Simulation summary

Calculations on WNi$_{6}$Zn [P4/mmm, No. 123] (+2% biaxial (001) strain at constant perpendicular cell length) with PET-OMat-S (machine-learned potential) yield a lowest optical phonon at the zone centre (negative if imaginary) of 121.8 cm⁻¹.
Calculations on Sc$_{3}$AlN [Cmmm, No. 65] with PBEsol yield a lowest optical phonon at the zone centre (negative if imaginary) of 143.2 cm⁻¹, an electron-phonon coupling constant λ of 0.243 and an electrons' mean free path at 300 K of 5.423 nm.
With PBEsol, we obtain for CuAuSn [I4/mmm, No. 139] (+1.5% [110] uniaxial strain) a lowest optical phonon at the zone centre (negative if imaginary) of 33.03 cm⁻¹.
With HISS, we obtain for Sr$_{2}$BiSbO$_{6}$ [R-3, No. 148] a lowest optical phonon at the zone centre (negative if imaginary) of 72.43 cm⁻¹.